Computed values

1. Ba4Bi2CaN2Sr (Cmmm, orthorhombic): AM05 volume 30.9 Å³/atom
2. Hf2Mo intermetallic (C2/m, monoclinic): HSE06 volume 19.9 Å³/atom